When B1 In4 P4 Sb1 in R3m (under 3 GPa pressure) is calculated with r²SCAN, the lowest zone-center optical phonon frequency (negative if imaginary) is 21.52 1/cm.